When the band of the antisymmetric Si-Cl stretch of Cl bonded to Si (2 modes per cell) at the reacting site after the step SiCl2(g) + Cl* → SiCl3* (at a surface Si atom) on Cl-covered Si(001)-2×1 (2.4 nm² cell) is calculated with rev-vdW-DF2 (remark: not checked against measurements; the product may have lower forms), the surface-normal component of the infrared intensity per cell is 31 km/mol.

We ran r2SCAN+rVV10 on the band of the torsion of OH bonded to Si (one mode per cell) at the reacting site before the step O-MoCl4* + H2O → O-MoCl3(OH)* + HCl (earlier: MoCl5 binds at O-H and loses Cl as HCl) on α-cristobalite SiO2(101) with a single-silanol density of 4.9 nm⁻² (in-plane cell area of 1.6 nm²) (remark: not checked against measurements) and found that its surface-normal component of the infrared intensity per cell is 2.1 km/mol.